Computed values

With rSCAN, we obtain for γ-ZrH (No. 131) (-0.8% biaxial strain in the (001) plane) (remark: doubtful) a mean Fermi velocity ⟨vF⟩ of 3.383 10⁵ m/s.
With HISS, we obtain for TaPd3TeSe7 (No. 6) an average DOS within approximately ±0.4 eV of the Fermi level of 0.299 states/eV per atom.
Calculations on Rh3Ru5 (I-4m2) with BEEF-vdW yield an average DOS within approximately ±0.2 eV of the Fermi level of 1.111 states/eV per atom.
With AM05, we obtain for ordered Hf0.5Ti0.5Ag5 (No. 139) an average DOS within approximately ±0.4 eV of the Fermi level of 0.572 states/eV per atom.
With optB86b-vdW, we obtain for Ga4Fe5Mn (No. 123) (remark: doubtful: it includes the strain energy of another functional's geometry) an enthalpy of formation of -0.08 eV per atom.
With PET-OMat-S (machine-learned potential), we obtain for Co2Nb2GeSi (No. 26) a Voigt–Reuss–Hill shear modulus of 105.6 GPa, a VRH Young's modulus of 269.8 GPa, a Poisson's ratio (Voigt–Reuss–Hill average) of 0.277, a longitudinal sound speed in the polycrystalline material of 6.523 km/s, a S-wave velocity of the polycrystalline material of 3.620 km/s and a Debye temperature from elastic constants of 499.4 K.
Calculations on AlPt2Ti (No. 225) with r²SCAN yield an atomic volume of 15.2 Å³/atom.
With HSE06+D3(BJ), we obtain for TiTa2NbS8 (P2/m) an atomic volume of 17.9 Å³/atom.
Calculations on Sc4CGa2 (No. 139) (on the lattice of Y4CGa2) with r²SCAN yield an elastic constant C44 of 12.24 GPa, a Poisson's ratio (Voigt–Reuss–Hill average) of 0.010, a longitudinal sound speed in the polycrystalline material of 3.349 km/s, a S-wave velocity of the polycrystalline material of 2.357 km/s and a Debye temperature from elastic constants of 263.6 K.
With rVV10, we obtain for C14H24CoN2O15As4 (No. 15) a maximum local spin moment of 2.544 Bohr magnetons.
Calculations on Fe4La2AsPN2 (No. 38) (spins ferromagnetic) with optB88-vdW yield a computed energy gap of 0.00 eV.
With TASK, we obtain for C26H18Se2 (P-1) (at 0.5 GPa) (remark: doubtful) a me* of 6.79 m_e.
Calculations on GaB3N2Sb2 (No. 6) with rev-vdW-DF2 yield a ρ of 5.349 g cm⁻³, an average distance from each atom to its closest neighbor of 1.763 Å, a lattice parameter a of 4.721 Å, a b-axis lattice constant of 2.906 Å, a lattice parameter c of 8.457 Å and a cell angle beta (conventional cell) of 90.36 deg.
With HSE, we obtain for GaCoNi2O6 (No. 146) a maximum local spin moment of 1.624 Bohr magnetons.
Calculations on TlCs2Cl5 (No. 107) (+1.5% uniaxial strain along [110]) with LAK yield a me* of 0.66 m_e.
Calculations on Cr2FeTe4 (No. 12) with MS0 yield an average DOS within approximately ±0.2 eV of the Fermi level of 0.261 states/eV per atom, a spin polarisation of the electronic states near the Fermi level of 47.80 % and a maximum local spin moment of 3.129 Bohr magnetons.
With RPA@r2SCAN, we obtain for ZnCr (No. 129) an enthalpy of formation of 0.12 eV per atom.
With GGA-PBEsol, we obtain for Cu2CdSiS2Se2 (C2) a me* of 0.11 m_e.
Calculations on Hf6AlGaP (P-6) with HSE yield a computed energy gap of 0.00 eV.
Calculations on TlHBr2 (No. 140) (+4.5% shear strain between [110] and [001]) with GGA-PBEsol yield a me* of 0.27 m_e.
With HSE, we obtain for BSb (No. 136) a me* of 0.34 m_e.
Calculations on Ru6PtNi (No. 129) with GGA-PBEsol yield an atomic volume of 13.2 Å³/atom.
Calculations on SnS2 (No. 14) (-3% biaxial strain in the (100) plane) with TASK yield a computed smallest direct gap of 3.240 eV. In experiments on unstrained SnS2 (CdI2 type (C6), P-3m1), the smallest direct gap is 2.88 eV (direct transition, optical absorption).
Calculations on GaNi2Fe (No. 123) (at 2.5 GPa) with r²SCAN yield a net magnetic moment μ of 0.97 μB/atom. In experiments on GaNi2Fe (orthorhombic martensite) at ambient pressure, the saturation moment per atom is 0.792 μB (5 K).